{"formula": "copper (Cu)", "sg": "Fm-3m", "case": "free-standing (100) slab, 0.72 nm thick,, slab of 4 atomic layers, ordered N adlayer (7.8 atoms/nm²) on the top surface, 300 K, transport along [011]", "xc": "r2SCAN meta-GGA", "remark": "not checked against measurements; the adsorbed layer is unstable against desorbing as molecules", "ballistic conductance per unit width at E − EF = -0.2 eV [G₀/nm]": 5.42, "ballistic conductance per unit width at E − EF = -0.1 eV [G₀/nm]": 5.04, "ballistic conductance per unit width at E − EF = +0.1 eV [G₀/nm]": 5.11, "ballistic conductance per unit width at E − EF = +0.2 eV [G₀/nm]": 5.19}
{"formula": "vanadium aluminium carbide (V2AlC)", "sg": "P63/mmc", "case": "γ-line for a rigid shift of 1/3[2-1-10] on the (01-10) plane, d = 0.83 Å between the atomic planes on either side of the cut", "xc": "RPBE on r2SCAN geometries", "remark": "not checked against measurements", "γ_usf, relaxed parallel as well as perpendicular to the slip plane [mJ/m²]": 2630}
{"formula": "4H-SiC", "sg": "P63mc", "case": "O on C's site next to a vacancy of Si, 4H polytype, charge +1, spin 3/2, on the hexagonal site of C and the quasi-cubic site of Si, about Cs symmetry, nucleus: O with 3 Si at 1.84 Å, part of the defect, 3.52 Å from the atom with the most spin", "xc": "DD-PBE0 on HSE06 geometries", "remark": "a state with opposed spins is lower; not HSE06's ground state", "¹⁷O hyperfine coupling (Axx + Ayy + Azz)/3 [MHz]": -0.89, "uniaxial hyperfine constant b of the oxygen-17 nucleus (A∥ = a + 2b) [MHz]": -0.75, "¹⁷O CQ [MHz]": 6.33, "net spin within the atom's Voronoi cell [electrons]": 0.021}
{"formula": "pristine molybdenum (110) surface", "case": "one impact of a neutral 25 eV H atom, normal incidence, aimed 0.1 Å from the topmost Mo atom, impact parameters 0.10 Å to top-layer Mo and 1.47 Å to Mo lying 2.1 Å below the top, slab temperature 0 K", "xc": "r2SCAN molecular dynamics", "remark": "not checked against measurements; one trajectory, not a mean; leaves out the loss to the electrons, which may be larger", "kinetic energy Ek of H after scattering from the surface [eV]": 24.04, "percentage of initial kinetic energy retained by the reflected hydrogen [%]": 96.2, "exit angle of the scattered H from the surface normal [deg]": 19, "angular deflection of the scattered hydrogen from its initial direction [deg]": 161}
{"formula": "wet-etch step in which aqueous F⁻ breaks the Si-Cl bond of Si(SiH3)3-Cl (a model cluster for silicon previously etched with a halogen)", "case": "1 further explicit water, etchant at 1 mol/L, associative path", "xc": "ωB97M-V/C-PCM//B3LYP-D4", "remark": "this method missed its lab check; no saddle was found, so a constrained structure stands in for it; with so few waters the separated reactants lie too high, so the etchant seems too reactive", "Gibbs energy of activation Δ‡G for TS1 measured from the isolated reactants (formation of the Si-F bond, 25 °C) [kJ mol⁻¹]": 30.7, "G(TS2) − G(separated reactants) for the Si–Cl bond-breaking step at 25 °C [kJ mol⁻¹]": -46.6}
{"formula": "hydrogenated a-SiC containing 42 atom % H (Si40C44H60 supercell)", "case": "reaction Si-CH3 + HCl → Si-Cl + CH4 of one molecule with one Si-CH3 bond, at one 1.89 Å bond picked as typical, with the attacked Si bonded to 3 C and 1 Si, and the leaving C to 3 H and 1 Si at angles of 107°, 107° and 119° to the bond", "xc": "transition-state theory on r2SCAN+rVV10", "remark": "not checked against measurements; the glass is a bond-switching model; the highest of 2 saddles; no tunnelling or back reaction", "log10 of the attempt frequency in s⁻¹ at 900 °C, including the zero-point energy factor": 11.0}
{"formula": "amorphous In-Ga-Zn oxide (In:Ga:Zn = 1:3:2)", "case": "Ga atom (neighbours O at 1.80, 1.87 and 1.92 Å; nearest metal Ga at 2.95 Å; 1.87 Å from the defect) with the most spin in its sphere at an O vacancy (charge +1; the missing O was bonded to 1 In, 1 Ga and 1 Zn; nearest metals Zn at 1.7 Å, Ga at 1.9 Å, In at 2.6 Å, Ga at 3.0 Å and Ga at 3.0 Å)", "xc": "r2SCAN meta-GGA", "remark": "a learned potential made the glass; this form is never the stable one in HSE06", "s-projected atomic spin population (PAW sphere) [electrons]": 0.088, "p-projected spin density integrated over the atomic PAW sphere [electrons]": 0.099, "atomic d spin population ρd within the PAW radius [electrons]": 0.009}
{"formula": "freestanding (101)-oriented Hf0.5Zr0.5O2 thin film 8 cation layers thick, cut from the ferroelectric orthorhombic Pca2_1 phase", "case": "polar direction c, Hf/Zr/Hf/Zr plane sequence, per 37 Å² cell the positive face gains 2 F⁻ and the negative face has as many O replaced with F", "xc": "one-shot HSE06 on r2SCAN+rVV10 orbitals and geometries", "remark": "not checked against measurements", "parent bulk phase energy with the monoclinic (P21/c) bulk set to zero [meV per cation]": 66.1}
{"formula": "bare Ru(0001) surface versus an amorphous Si3N4 surface with 4.3 NH2 per nm² and 4.3 NH per nm²", "case": "initial uptake of MoF6 with no inhibitor, precursor supplied at 10 Pa", "xc": "transition-state theory on rev-vdW-DF2//r2SCAN+rVV10 (no better than guessing on published processes)", "remark": "this method missed its lab check on sticking probabilities; first steps on ideal surfaces, not a film's selectivity; one patch of a glass that a learned potential made; the limits are for a further step that takes 1 s or no time; the slab has a lower form; this approach missed its lab check on selectivity", "lower limit of log10 r_uptake(Ru(0001)) − log10 r_uptake(Si3N4) at 400 °C": 0.6, "lower limit of log10 r_uptake(Ru(0001)) − log10 r_uptake(Si3N4) at 550 °C": -1.6, "upper bound on log10 of the uptake-rate ratio, Ru(0001) to Si3N4, at 400 °C": 2.9, "upper bound on log10 of the uptake-rate ratio, Ru(0001) to Si3N4, at 550 °C": 3.3}
{"formula": "bixbyite diindium trioxide", "sg": "Ia-3", "case": "C on the O site next to a missing O atom, ground-state configuration in each charge state", "xc": "DD-r2SCAN", "remark": "not checked against measurements", "lowest eigenvalue of the elastic dipole tensor in charge state 0 (positive for lattice expansion) [eV]": 6.3, "P2 (q = 0), elastic dipole tensor eigenvalue with P1 ≤ P2 ≤ P3 (positive for expansion) [eV]": 10.7, "largest principal value of the elastic dipole tensor in charge state 0 (positive for lattice expansion) [eV]": 12.7}
{"formula": "reaction (MeCp)* + O* → cyclo[C(CH2)CHCHCHCH]* + OH* on Pt(111)", "xc": "r2SCAN+rVV10//rev-vdW-DF2", "remark": "the same calculation in rev-vdW-DF2 missed its lab check; the barrier may be too low, as DFT didn't follow the whole path", "activation energy relative to the separately adsorbed reactants [eV]": 0.95}
{"formula": "germanium (Ge)", "sg": "Fd-3m", "case": "60° perfect dislocation, Burgers vector 1/2⟨110⟩, line along ⟨110⟩, glide plane (111), core structure: shuffle set, reconstructed, split or spread over 6 Å, dipole array with cores 18 Å apart", "xc": "r2SCAN meta-GGA", "remark": "not checked against measurements", "coefficient of ln(R/rc) in the elastic energy per unit length [eV/Å]": 0.515, "dislocation formation volume per unit length [Å³/Å]": 1.0}
{"formula": "diamond cubic Si", "sg": "Fd-3m", "case": "Sb on Si's site next to a vacancy of Si, in the lowest form on its migration path", "xc": "HSE06 hybrid DFT", "remark": "a rival form or path lies close; the same calculation in r2SCAN missed its lab check", "Ω_rel for q = -1 with EF at the valence-band maximum [Å3]": -12.0, "relaxation volume for q = -1, EF at the CBM [Å3]": -9.2}
{"formula": "gas-phase reaction Be(OMe)2 → BeH(OMe) + HCHO", "xc": "CCSD(T)//PBE0-D3(BJ)", "remark": "not checked against measurements", "enthalpy of activation at 298 K (one step) [kJ mol⁻¹]": 223.5}
{"formula": "divanadium nitride (V2N)", "sg": "P-31m", "case": "H interstitial migration, at the energy maximum along the (001) in-plane migration path, H 3-fold coordinated by V", "xc": "r2SCAN meta-GGA", "remark": "rough, from a coarse k-mesh", "defect relaxation volume [Å3]": 2.3}
{"formula": "gas-phase dissociative ionization e⁻ + SiCl3(NHtBu) → SiCl3 + NHtBu⁺ (rearranged) + 2 e⁻", "xc": "PBE0-D3(BJ)//ωB97X-D3(BJ)", "remark": "not checked against measurements", "thermodynamic threshold energy at 0 K [eV]": 9.22}